First-principles data

When Ho4SiTe3 (space group #65) is calculated with r2SCAN+rVV10, the shear modulus is 42 GPa and the Young's modulus is 105 GPa.

When rock salt ZrC (space group #225) is calculated with r2SCAN meta-GGA, the formation energy is -1.0 eV per atom. Experiment gives it a formation enthalpy of -47.7 kcal/mol (298 K).

We ran DD-r2SCANH with spin-orbit coupling on zinc blende ZnO and found that its calculated band gap is 3.1 eV. As measured, it has a band gap of 3.27 eV (zinc blende).

When Zr3Nb2Ge3(11-22) (space group #193) is calculated with r2SCAN meta-GGA, the work function is 3.8 eV.

When a Nb-for-Hf substitution in ordered Hf0.875Zr0.125O2 (space group #2) is calculated with the study of a defect in HSE06 (with r2SCAN's lattice and size correction), the defect's acceptor level by HSE06, above the valence-band top is 4.29 eV, the defect's deepest level by HSE06, from the nearer band edge is 2.10 eV and the dopant donor level below the conduction-band bottom, by HSE06 is 2.10 eV.

When Ti2Sn(11-21) (space group #189) is calculated with r2SCAN meta-GGA, the surface energy is 1.3 J/m².

When AlBO3 (space group #9) is calculated with r2SCAN meta-GGA, the magnetic moment is 0.0 μB per atom.

We ran r2SCAN meta-GGA on hexagonal V2N(10-10) and found that its surface energy is 3.0 J/m².

We ran r2SCAN meta-GGA on YAgSnSb(112) (space group #129) and found that its surface energy is 0.8 J/m².

When ThAu2 (space group #191) is calculated with r2SCAN meta-GGA, the shear modulus is 35 GPa and the Young's modulus is 95 GPa.

When the (311) surface of zinc-blende InP (space group F-43m) is calculated with r2SCAN+rVV10 (remark: may be polar), the surface energy is 1.0 J/m². Experimentally, InP (F-43m) has a surface energy of 0.86 J/m² ((110) face, fracture surface energy).

We ran r2SCAN meta-GGA on Nb3VC4 (space group #65) and found that its shear modulus is 210 GPa and its Young's modulus is 506 GPa.